DFT results

Compound, Space group, Method, Magnetization M [Bohr magnetons per atom]
CsMnI3, P63/mmc, r²SCAN+U, 0.00
MoRuZn, P4/mmm, DFT (r2SCAN), 0.00
NaZnP, "Pnma, No. 62", DFT (r2SCAN), 0.00
CsCo2TaS6, "P-31m, No. 162", DFT (r2SCAN), 0.00